Compound	Case	Theory	Remark	E_t − E_v (+1/-1), a-In₂O₃ [eV]
In on Hf's site near the interface of amorphous HfO2 on amorphous In2O3	1.3 Å into the amorphous HfO2 from interface 1, at a site bonded to 6 O	r2SCAN meta-GGA	one site in one model; involves a charge at which the stack's own anions bond to each other; not converged with the cell's size; the same calculation in HSE06 missed its lab check	0.71